Calculated properties

[r²SCAN] ZrTa (space group P4/nmm): density = 10.99 g/cm³, mean distance to the nearest neighbour = 2.900 Å, lattice constant a = 3.375 Å, lattice constant c = 7.223 Å, mean distance from the Ta site to its 13 nearest neighbours = 3.075 Å